HSE06 gives a vacancy–magnesium defect pair (V_N–Mg_B) in cubic BN (charge -1, spin 1/2, about Cs symmetry, nucleus: B with 4 N at 1.54 to 1.57 Å, 2.45 Å from the atom with the most spin, mean of 2 alike) (remark: in a test radical the isotropic part was over 25% off the all-electron value) a principal ¹¹B hyperfine value (smallest in size) of 17.4 MHz, a principal ¹¹B hyperfine value (middle in size) of 18.0 MHz, a principal ¹¹B hyperfine value (largest in size) of 23.8 MHz and a core-polarization part of the isotropic ¹¹B hyperfine coupling of -1.57 MHz.